With a mean-field microkinetic model on RPBE//rev-vdW-DF2 (worse than guessing on published processes), we obtain for thermal Rh ALD on Rh(111) (Rh(acac)3 + CH$_3$CH(CH$_3$)OH) (doses: 10 Pa for 2 s then 100 Pa for 10 s, with 5 s purges, acac: acetylacetonate) (remark: this model missed its lab check; the model has no sink for the precursor's carbon, so any that stays limits growth; no growth of Rh; that may be false, as this functional puts deposition too far uphill) a net growth per cycle of rhodium at a deposition temperature of 100 °C of 0.00 atoms/nm², a net growth per cycle of rhodium at a deposition temperature of 200 °C of 0.00 atoms/nm², a net growth per cycle of rhodium at a deposition temperature of 300 °C of 0.00 atoms/nm² and a net growth per cycle of rhodium at a deposition temperature of 400 °C of 0.00 atoms/nm². With a mean-field microkinetic model on optB88-vdW//rev-vdW-DF2 (worse than guessing on published processes), we obtain for RhSi thermal ALD with sequential RhH(PF$_3$)$_4$, SiH$_4$ and H$_2$ pulses on Si-terminated RhSi(011) (MnP-type cell with b < a < c) (doses: 10 Pa for 2 s then 100 Pa for 10 s then 100 Pa for 10 s, with 5 s purges) (remark: this model missed its lab check; growth from the precursor alone may be false; some by-products' volatility is assumed; self-limited growth, with solid SiP favoured) a net growth per cycle of rhodium at a deposition temperature of 300 °C of 0.30 atoms/nm² and a net growth per cycle of silicon at a deposition temperature of 300 °C of 0.40 atoms/nm².